Simulation summary

Calculations on the (10-10) surface of HgSn2As2 (space group P-3m1) with r2SCAN+rVV10 yield a surface energy σ of 0.39 J/m².

Calculations on KBaMn4Cu2As5 (space group I4mm) with r²SCAN yield a maximum on-site magnetic moment of 3.93 μ_B, a magnetisation μ0M of 0.00 T, an unsigned degree of spin polarisation at EF of 0.00 % and a min(E_non-FM) − EFM of -353 meV per magnetic atom.